{"compound": "surface-hydroxylated m-HfO₂(1̄11) (2.3 OH_t and 2.3 OH_br per nm²)", "system": "C atom (bonded to 2 H, N and C) of intact adsorbed BuNH2, 0.76 nm⁻² coverage", "method": "r²SCAN ΔSCF on r²SCAN+rVV10 geometries", "remark": "its lab check passed, but had no case like this", "core-level C 1s binding energy (from the vacuum level of the adsorbate-free surface, calibrated to one measured line) [eV]": 291.04}